DFT results

gaseous WO(NMe2), name: (dimethylamido)oxotungsten; ωB97X-D3(BJ); R_W–O: 1.701 Å; R_W–N: 1.949 Å; nitrogen–tungsten–oxygen angle: 134 degrees